Simulation summary

* CdSiAsP (space group #24), Va_P defect, under the most favorable growth conditions for the defect: r2SCAN with HSE06 band edges (remark: further charges may be stable) formation energy with Fermi level in mid gap 2.23 eV